At the DFT-PBEsol level, Zr$_{2}$TaRuO$_{8}$ [Imm2] (remark: doubtful: the cell and its end members may not have kept one structure) shows a mixing energy relative to ZrRuO$_{4}$ and ZrTaO$_{4}$ in the I41md structure of -91.38 meV per atom.